First-principles data

crystal  functional  remark  defect formation energy at the boundary minus that of the same defect in bulk TaN [eV]
diffusion of the interstitial Cu along the (0001) twin boundary in WC-type TaN  RPBE  not checked against measurements  -0.05